Calculated properties

Crystal; System; Functional; Remark; Stable charge with the Fermi level at the VBM of Si [e]; Stable charge with the Fermi level at the CBM of Si [e]
interstitial H in the SiO2/Si(110) interface region; 7.5 Å into Si from interface 2, 2 Si bonds at q = +1, 1 Si bonds at q = -1; r²SCAN; "one site in one model; shallow levels aren't counted"; 1; -1